hexagonal Fe3Al2Si (space group P6_3/mmc, #194), (10-10) slab, 12.4 Å film by r²SCAN -> density of states within about 0.2 eV of the Fermi level 0.440 states/eV per atom, spin polarisation near the Fermi level -23.18 %, largest spin moment on one atom 2.563 μB
tetragonal WSi (space group P4/nmm, #129) by mBEEF -> density of states within about 0.2 eV of the Fermi level 0.233 states/eV per atom, mean Fermi velocity 4.795 10⁵ m/s
MgHf2Ir3 (space group P4/mmm), (110) surface, 4.4 Å film by r²SCAN -> density of states within about 0.2 eV of the Fermi level 0.551 states/eV per atom
tetragonal ScTe4 (space group P4/mcc, #124) by OFR2 -> density of states within about 0.2 eV of the Fermi level 0.344 states/eV per atom
Cr3N2 (space group R-3c) by LDA -> density of states within about 0.2 eV of the Fermi level 0.989 states/eV per atom
orthorhombic LaIrAuAl5 (space group Imm2, #44) by PBEsol -> density of states within about 0.2 eV of the Fermi level 0.323 states/eV per atom
tetragonal Nb5W4Mo (space group P4/mmm, #123), (110) slab, 6.8 Å film by PBEsol (remark: doubtful) -> density of states within about 0.2 eV of the Fermi level 1.018 states/eV per atom
monoclinic IrPt2B2 (space group C2/m, #12) by vdW-DF -> density of states within about 0.2 eV of the Fermi level 0.312 states/eV per atom
orthorhombic HfTiSi (space group Pnma, #62), (010) slab, 9.1 Å film by MGGAC -> density of states within about 0.2 eV of the Fermi level 0.852 states/eV per atom
cubic TiTaMoCo (space group F-43m, #216), (110) slab, 8.7 Å film by PBEsol -> density of states within about 0.2 eV of the Fermi level 0.852 states/eV per atom
Ag8Cu (space group P-1), (010) surface, 9.7 Å film by PBEsol (remark: doubtful) -> density of states within about 0.2 eV of the Fermi level 0.326 states/eV per atom
orthorhombic Co2Ni2GeSi3 (space group Fmm2, #42), (110) slab, 8.8 Å film by r²SCAN -> density of states within about 0.2 eV of the Fermi level 0.438 states/eV per atom, largest spin moment on one atom 0.923 μB